InGaZnO4 (P2/m), Al on Zn's site next to interstitial F, Ga and Zn ordered in rows, charge 0, atom: Al with 5 O at 1.79 to 2.15 Å and 1 F at 1.83 Å, part of the defect | r²SCAN | net Bader charge on Al in the ground state: 2.53 e
clean (10-10)-oriented AlN surface, surface Al atom (bonded to 3 N, and to C of the adsorbate; 0.2 Å above the adsorbate-free surface's top heavy atom) beside reacted SiMe3(NMe2) (split into C4H12NSi (on Al and N) and CH3 (on Al)), coverage 1.08 per nm² | r2SCAN on r2SCAN+rVV10 geometries (remark: other products may be lower) | net Bader charge of the aluminum atom in the ground state: 2.37 e | final-state partial charge on Al from Bader analysis, including the charge of the core hole: 2.55 e